Compound & Symmetry & Case & Theory & Energy relative to the unstrained cell [meV/atom] & Mean in-plane stress, positive in tension [GPa] \\
\hline
Zn2Be2STe3 & Cm, monoclinic & biaxially strained by +3% in the (001) plane, cell otherwise fixed & AM05 & 15.88 & 3.484 \\